## selenium monosulfide (space group P1), ordered, space group P1, 67% unlike pairs
optB86b-vdW results
computed lowest direct bandgap: 1.223 eV

## Y2InAl2N5 (space group R3m)
LDA results
remark: doubtful: it includes the strain energy of another functional's geometry
ΔHf: -1.28 eV/atom

## D022 titanium trialuminide (space group I4/mmm)
LDA results
near-Fermi-level density of states (DOS, window half-width ≈ 0.2 eV): 0.413 states/eV per atom
average electron speed at the Fermi level: 4.764 10⁵ m/s

## Mn6PtNi5 (space group P2/m), (010) biaxial strain, ε = -3.6%
PBE results
magnetization M: 2.19 μB per atom